{"compound": "Mo(110) (clean surface)", "system": "reaction [C6H6N]* + Si(OH)(OtBu)3 → OH* + [C6H6N]Si(OtBu)3* (Si(OH)(OtBu)3 = tris(tert-butoxy)(hydroxy)silane) at a full inhibitor layer of aniline (bound by aniline → C6H6N* + ½ H2; 2.6 per nm²), less one molecule per cell,, surface cell area 1.54 nm²", "method": "rev-vdW-DF2//r2SCAN+rVV10", "remark": "not checked against measurements", "transition-state energy relative to the separated reactants [eV]": 0.22, "Ea from the adsorbed state [eV]": 1.46, "adsorbed-product state energy with respect to the isolated reactants [eV]": -0.99}
{"compound": "a-SiO2 with a surface OH coverage of 4.1 per nm²", "system": "reaction [C7H5O2]* + HfCl4 → Cl* + [C7H5O2]HfCl3 at a full inhibitor layer of benzoic acid (bound by PhCOOH + OH* → C7H5O2* + H2O; 3.4 per nm²), lateral cell area 1.45 nm², under 10 Pa of gas", "method": "transition-state theory on ωB97M-V//r2SCAN+rVV10", "remark": "not checked against measurements; an unconfirmed saddle; one patch of a glass that a learned potential made; the slab has a lower form; with estimated vibrations", "log10 of the net turnover frequency in s⁻¹ at 150 °C, neglecting competing reactions": -3.6, "log10 of the net turnover frequency in s⁻¹ at 250 °C, neglecting competing reactions": -2.9, "log10 of the net turnover frequency in s⁻¹ at 350 °C, neglecting competing reactions": -2.6}